DFT results

DD-RSH-CAM run on 2H-molybdenum ditelluride, Se on the Te site finished: only stable charge = 0.00 e
HSE06 run on tetragonal PTO (space group P4mm), Zr on the Ti site finished: only stable charge = 0.00 e
r²SCAN+rVV10 with HSE06 band edges run on indium antimonide-I, Y on the In site (remark: this method missed its lab check) finished: only stable charge = 0.00 e
HSE06 run on gamma-indium monoselenide (space group R3m), O interstitial (remark: a further charge may be stable; a lower state may be missing; this method missed its lab check) finished: only stable charge = 0.00 e
HSE06 run on zinc-blende InP (space group F-43m), Ga on In's site finished: only stable charge = 0.00 e
r²SCAN with HSE06 band edges run on wurtzite gallium nitride, In on the Ga site finished: only stable charge = 0.00 e
HSE06 run on ordered Ge0.25Si0.75 (space group P-4m2), Zr on the Ge site, an ordered alloy (remark: this method missed its lab check) finished: only stable charge = 0.00 e
HSE06 run on 2H-tungsten disulfide (space group P6_3/mmc), Se on the S site finished: only stable charge = 0.00 e
r²SCAN with HSE06 band edges run on ZnInGaO4 (space group R3m), Er on Ga's site finished: only stable charge = 0.00 e
HSE06 run on rhombohedral Bi2Te3 (space group R-3m), As on Bi's site (remark: this method missed its lab check) finished: only stable charge = 0.00 e
DD-RSH-CAM run on zinc-blende gallium arsenide, B on the Ga site finished: only stable charge = 0.00 e
r²SCAN+rVV10 with HSE06 band edges run on trigonal tellurium, O interstitial (remark: a further charge may be stable; a lower state may be missing; this method missed its lab check) finished: only stable charge = 0.00 e
HSE06 run on hafnon (hafnium silicate), K interstitial (remark: a lower state may be missing; the carriers may be the host's own; a further charge may be stable; this method missed its lab check) finished: only stable charge = 1 e
r²SCAN with HSE06 band edges run on ordered Sc0.125Al0.875N (space group Cm), In on the Sc site, an ordered alloy finished: only stable charge = 0.00 e
r²SCAN with HSE06 band edges run on HfO2 (space group Pca21), interstitial Li (remark: the carriers may be the host's own; a lower state may be missing; a further charge may be stable) finished: only stable charge = 1 e
r²SCAN+rVV10 with HSE06 band edges run on zinc-blende indium arsenide, P on the As site (remark: this method missed its lab check) finished: only stable charge = 0.00 e
DD-RSH-CAM run on alpha-germanium telluride (space group R3m), Ba on the Ge site (remark: this method missed its lab check) finished: only stable charge = 0.00 e
DD-RSH-CAM run on cubic boron arsenide (space group F-43m), O interstitial (remark: a further charge may be stable; a lower state may be missing; this method missed its lab check) finished: only stable charge = 0.00 e
r²SCAN with HSE06 band edges run on monoclinic gallium(III) oxide, Y on the Ga site, on the 4i site with 6 O neighbours at a mean 2.00 Å finished: only stable charge = 0.00 e
r²SCAN+rVV10 with HSE06 band edges run on ordered InAs0.25P0.75 (space group P-43m), N on the P site, an ordered alloy finished: only stable charge = 0.00 e
r²SCAN with HSE06 band edges run on rutile germania, Pb on the Ge site finished: only stable charge = 0.00 e
DD-RSH-CAM run on CuAu-ordered GaAlAs2 (space group P-4m2), Sb on As's site, an ordered alloy finished: only stable charge = 0.00 e
r²SCAN with HSE06 band edges run on cubic STO (space group Pm-3m), Ge on the Ti site (remark: a further charge may be stable) finished: only stable charge = 0.00 e
DD-RSH-CAM run on α-SnO (space group P4/nmm), Be on Sn's site (remark: this method missed its lab check) finished: only stable charge = 0.00 e